{"compound": "baddeleyite-type HfO2", "system": "Mg incorporated on the Hf sublattice next to Y incorporated on the Hf sublattice, most favourable atomic arrangement for each defect charge", "method": "HSE06", "remark": "not checked against measurements", "formation energy change ΔE_form at the VBM for defect charge -1 and a -1.5% hydrostatic change in cell volume [meV]": 140, "formation energy change ΔE_form at the VBM for defect charge -1 and a +1.5% hydrostatic change in cell volume [meV]": -104, "change in defect formation energy at -2% biaxial strain in the (001) plane for charge state -1, with the Fermi level at the VBM [meV]": 309, "change in defect formation energy at +2% biaxial strain in the (001) plane for charge state -1, with the Fermi level at the VBM [meV]": -352, "ΔEf (q = -1, EF = E_VBM) at -1% strain under uniaxial stress along [100] [meV]": 134, "ΔEf (q = -1, EF = E_VBM) at +1% strain under uniaxial stress along [100] [meV]": -134}
{"compound": "cubic Y2O3", "space_group": "Ia-3", "system": "Al on Y's site next to a vacancy of O, in its lowest form at each charge", "method": "HSE06", "remark": "not checked against measurements", "formation energy change ΔE_form at the VBM for defect charge +2 and a -1.5% hydrostatic change in cell volume [meV]": -174, "formation energy change ΔE_form at the VBM for defect charge +2 and a +1.5% hydrostatic change in cell volume [meV]": 157, "change in defect formation energy at -2% biaxial strain in the (001) plane, most favorable orientation, charge state +2, Fermi level at the VBM [meV]": -220, "change in defect formation energy at +2% biaxial strain in the (001) plane, most favorable orientation, charge state +2, Fermi level at the VBM [meV]": 287, "ΔE_form (-1% strain, uniaxial stress ∥ [110], q = +2, EF at VBM, most stable orientation) [meV]": -88, "ΔE_form (+1% strain, uniaxial stress ∥ [110], q = +2, EF at VBM, most stable orientation) [meV]": 14}
{"compound": "α-Al2O3", "system": "Zr incorporated on the Al sublattice next to an interstitial H atom, most favourable atomic arrangement for each defect charge", "method": "HSE06", "remark": "not checked against measurements", "change in defect formation energy at -1.5% volumetric strain under hydrostatic deformation, charge state 0 [meV]": 322, "change in defect formation energy at +1.5% volumetric strain under hydrostatic deformation, charge state 0 [meV]": -311, "ΔE_form (-2% biaxial strain, (001) plane, q = 0) [meV]": 887, "ΔE_form (+2% biaxial strain, (001) plane, q = 0) [meV]": -847, "E_form(ε = -1%) − E_form(ε = 0), uniaxial σ ∥ [100], q = 0, lowest-energy orientation [meV]": 152, "E_form(ε = +1%) − E_form(ε = 0), uniaxial σ ∥ [100], q = 0, lowest-energy orientation [meV]": -152}
{"compound": "α-quartz SiO2", "space_group": "P3221", "system": "Hf on Si's site next to Zr on Si's site, in its lowest form at each charge", "method": "HSE06", "remark": "the pair may not be bound; not checked against measurements", "change in defect formation energy at -1.5% volumetric strain under hydrostatic deformation, charge state 0 [meV]": 132, "change in defect formation energy at +1.5% volumetric strain under hydrostatic deformation, charge state 0 [meV]": -124, "ΔE_form (-2% biaxial strain, (001) plane, q = 0) [meV]": 348, "ΔE_form (+2% biaxial strain, (001) plane, q = 0) [meV]": -321, "E_form(ε = -1%) − E_form(ε = 0), uniaxial σ ∥ [100], q = 0, lowest-energy orientation [meV]": 53, "E_form(ε = +1%) − E_form(ε = 0), uniaxial σ ∥ [100], q = 0, lowest-energy orientation [meV]": -122}